Simulation summary

Q: What does HSE give for the Ti$_5$Se$_4$(101) surface (space group I4/m) (12.9 Å thick)?
A: The theoretical energy band gap is 0.00 eV.